formula  space group  method  remark  result
orthorhombic Pd4Sr4SbAs3  Imm2  r²SCAN  doubtful  electronic DOS in a window of about ±0.4 eV centered on the Fermi energy 0.568 states/eV per atom
CsTl2InCl6  R3  B3PW91  -  calculated bandgap energy 5.0 eV